{"compound": "Al1 As2 In2 N1", "space_group": "No. 119", "system": "(100) surface plane, 7.9 Å film", "method": "DFT-LDA", "remark": "doubtful: it includes the strain energy of another functional's geometry", "surface energy per unit area [J/m^2]": 0.77}
{"compound": "Al2 Cu2 Hf1 Pd2 Zr1", "space_group": "No. 115", "system": "Zn_Al (site 1 of 2), 1 in 8", "method": "HSE", "remark": "doubtful: it includes the strain energy of another functional's geometry", "ΔE_sub [eV]": 0.86}
{"compound": "Ag7 Al3", "space_group": "No. 6", "system": "Au_Ag (site 3 of 7), 1 in 28", "method": "r2SCAN+SOC", "remark": "doubtful: it includes the strain energy of another functional's geometry", "ΔE_sub [eV]": -0.35}
{"compound": "Co3 Fe2 Ni2", "space_group": "No. 160", "system": "(11-20) surface plane, 3.7 Å film", "method": "r²SCAN", "computed bandgap [eV]": 0.00}
{"compound": "Al1 Gd1 Ni1", "space_group": "No. 189", "system": "(10-10) surface plane, 5.9 Å film", "method": "HISS", "electron work function [eV]": 2.77}
{"compound": "Al6 As2 P3 Sb1", "space_group": "No. 8", "system": "Hg_Al (site 4 of 6), 1 in 36", "method": "r²SCAN", "remark": "doubtful: the moment doesn't fit the electron count, so bands are partly filled on this k-mesh", "total spin moment per cell [μ_B]": 0.761, "maximum local spin moment [μ_B]": 0.064}
{"compound": "Ba2 Bi1 O2 Sc1 Te3", "space_group": "No. 8", "method": "vdW-DF2", "computed bandgap [eV]": 1.76}
{"compound": "Ca2 In1 Ir2", "system": "slab model of the (100) surface, about 10 Å thick (on the ordered crystal's own axes), with Sr for the outermost Ca", "method": "DFT-LDA", "electron work function [eV]": 1.92}
{"compound": "Ni2 Pd4 Sn1 Sr2", "space_group": "No. 5", "method": "HSE", "computed bandgap [eV]": 0.00}
{"compound": "La2 P1 Sr1", "space_group": "No. 160", "system": "(11-20) surface plane, 8.1 Å film", "method": "HISS", "N(E) within ~0.2 eV of E_F [states/eV per atom]": 1.054}
{"compound": "Al1 Sn2 Zr5", "space_group": "No. 15", "system": "Zr_i^0, 32-atom cell, from the pure elements", "method": "PET-OMat-S (machine-learned potential)", "energy of formation [eV]": 3.38}
{"compound": "C1 N4 Nb2 Ta3", "space_group": "No. 156", "method": "r²SCAN", "lattice parameter along the a axis [Å]": 2.966, "c-axis lattice parameter [Å]": 14.38}
{"compound": "Ge1 Ni2 Y1", "space_group": "No. 194", "method": "MACE-MPA-0 (machine-learned potential)", "ΔE_f [eV per atom]": -0.60}
{"compound": "Cu3 Sb1 Se4", "space_group": "No. 121", "system": "Li_Cu (site 1 of 2), 1 in 12", "method": "GGA-PBEsol", "ΔE_sub [eV]": -1.47}
{"compound": "Ir1 O2 Pt1 Ra1 Se4", "space_group": "No. 5", "method": "GGA-PBEsol", "volume [Å^3/atom]": 22.2}
{"compound": "stannite Cu2HgSnS4", "system": "Pb_Cu, 1 in 8", "method": "r²SCAN", "lattice parameter along the a axis [Å]": 5.694, "c-axis lattice parameter [Å]": 11.11, "mean distance between the dopant and its 4 nearest neighbours [Å]": 2.787, "relative change in volume per atom [%]": 5.513}